DFT results

compound, space group, functional, ΔE (RPA) for Se(s) loss [eV per Se atom]
Rb2TeSe4, "C2/m, monoclinic", the RPA on a reaction (on r2SCAN's orbitals), 0.11
AgGaSeS, "Cc, monoclinic", the RPA on a reaction (on r2SCAN's orbitals), 0.76